First-principles data

When a substitutional Cu impurity at the Hf site in monoclinic hafnium oxide [P21/c] (charge +1, spin 1, about C1 symmetry, nucleus: O with 1 Cu at 1.80 Å and 2 Hf at 2.08 to 2.20 Å, 2.62 Å from the atom with the most spin) is calculated with r²SCAN on HSE06 geometries (remark: a lower, rearranged state exists; the ground state is unsure; in a test radical the isotropic part was over 25% off the all-electron value), the isotropic hyperfine interaction with the oxygen-17 nucleus is -3.10 MHz and the A_dip(¹⁷O) (A∥ = A_iso + 2A_dip) is -4.88 MHz. When interstitial Fe in α-alumina [R-3c] (charge -1, spin 1/2, about C1 symmetry, nucleus: O with 4 Al at 1.87 to 1.98 Å, 2.53 Å from the atom with the most spin) is calculated with DD-PBE0 on HSE06 geometries (remark: this charge is never the stable one), the isotropic hyperfine interaction with the oxygen-17 nucleus is -21.9 MHz, the A_dip(¹⁷O) (A∥ = A_iso + 2A_dip) is -2.99 MHz, the ¹⁷O CQ is 2.50 MHz and the net unpaired spin inside the atomic Voronoi polyhedron is 0.021 electrons. We ran PBEsol on HSE06 geometries on a substitutional As impurity at the Si site next to a substitutional Al impurity at the Si site in alpha-quartz silica (charge -1, spin 1/2, about C1 symmetry, nucleus: O with 1 Si at 1.61 Å and 1 As at 1.84 Å, 1.84 Å from the atom with the most spin) (remark: this charge is never the stable one) and found that its isotropic hyperfine interaction with the oxygen-17 nucleus is -122 MHz, its A_dip(¹⁷O) (A∥ = A_iso + 2A_dip) is -34.6 MHz, its ¹⁷O CQ is -5.36 MHz and its net unpaired spin inside the atomic Voronoi polyhedron is 0.212 electrons. When a substitutional As impurity at the O site in zinc oxide (ZnO) (charge 0, spin 1/2, about Cs symmetry, nucleus: O with 4 Zn at 1.96 to 1.98 Å, 3.32 Å from the atom with the most spin, mean of 2 alike) is calculated with r²SCAN on HSE06 geometries (remark: in a test radical the isotropic part was over 25% off the all-electron value), the isotropic hyperfine interaction with the oxygen-17 nucleus is -13.1 MHz and the A_dip(¹⁷O) (A∥ = A_iso + 2A_dip) is -5.23 MHz. When a substitutional B impurity at the Si site in sinoite (disilicon dinitride oxide) (charge +1, spin 1, about C1 symmetry, nucleus: O with 2 Si at 1.61 to 1.65 Å, 2.68 Å from the atom with the most spin) is calculated with PBEsol on HSE06 geometries, the isotropic hyperfine interaction with the oxygen-17 nucleus is -4.48 MHz, the A_dip(¹⁷O) (A∥ = A_iso + 2A_dip) is -2.84 MHz, the ¹⁷O CQ is -4.80 MHz and the net unpaired spin inside the atomic Voronoi polyhedron is 0.034 electrons. We ran r²SCAN on HSE06 geometries on a missing O atom in m-zirconia (charge +1, spin 1/2, on the O site with 3 Zr at a mean 2.09 Å, about C1 symmetry, nucleus: O with 4 Zr at 2.13 to 2.31 Å, 6.09 Å from the atom with the most spin) (remark: in a test radical the isotropic part was over 25% off the all-electron value) and found that its isotropic hyperfine interaction with the oxygen-17 nucleus is -13.5 MHz and its A_dip(¹⁷O) (A∥ = A_iso + 2A_dip) is -1.45 MHz. When Sb on Ga's site in InGaZnO4 [P2/m] (Ga and Zn ordered in rows, charge +1, spin 1/2, about Cs symmetry, nucleus: O with 1 Ga at 1.91 Å, 2 Zn at 2.06 Å and 1 Sb at 2.15 Å, 2.15 Å from the atom with the most spin) is calculated with DD-PBE0 on HSE06 geometries (remark: this charge is never the stable one), the isotropic hyperfine interaction with the oxygen-17 nucleus is -72.9 MHz, the A_dip(¹⁷O) (A∥ = A_iso + 2A_dip) is -10.5 MHz, the ¹⁷O CQ is -2.33 MHz and the net unpaired spin inside the atomic Voronoi polyhedron is 0.070 electrons. When Fe on Ti's site in rutile TiO2 [P42/mnm] (charge +1, spin 3/2, about C2v symmetry, nucleus: O with 2 Ti at 1.91 Å and 1 Fe at 2.04 Å, 2.04 Å from the atom with the most spin) is calculated with HSE (remark: this charge is never the stable one; the ground state is unsure), the isotropic hyperfine interaction with the oxygen-17 nucleus is -1.90 MHz, the A_dip(¹⁷O) (A∥ = A_iso + 2A_dip) is 0.75 MHz, the ¹⁷O CQ is -4.25 MHz, the asymmetry parameter of the electric-field-gradient (EFG) tensor is 0.38, the net unpaired spin inside the atomic Voronoi polyhedron is -0.016 electrons and the integrated p spin density inside the atomic PAW sphere is -0.016 electrons. We ran PBEsol on HSE06 geometries on an O interstitial next to a substitutional Al impurity at the Ga site in beta-gallium oxide (charge +1, spin 1/2, on the Ga site with 6 O at a mean 2.00 Å, about C1 symmetry, nucleus: O with 3 Ga at 1.79 to 1.92 Å, 3.55 Å from the atom with the most spin) and found that its isotropic hyperfine interaction with the oxygen-17 nucleus is -1.77 MHz, its A_dip(¹⁷O) (A∥ = A_iso + 2A_dip) is -3.87 MHz, its ¹⁷O CQ is 6.58 MHz and its net unpaired spin inside the atomic Voronoi polyhedron is 0.022 electrons. When interstitial H in HfZrO4 [Pc] (polar orthorhombic phase, Hf and Zr in alternate (001) planes, charge 0, spin 1/2, about C1 symmetry, nucleus: O with 2 Zr at 2.12 to 2.29 Å and 2 Hf at 2.13 to 2.20 Å, 2.29 Å from the atom with the most spin) is calculated with DD-PBE0 on HSE06 geometries (remark: this charge is never the stable one), the isotropic hyperfine interaction with the oxygen-17 nucleus is -4.82 MHz, the A_dip(¹⁷O) (A∥ = A_iso + 2A_dip) is -3.06 MHz, the ¹⁷O CQ is -1.25 MHz and the net unpaired spin inside the atomic Voronoi polyhedron is 0.030 electrons.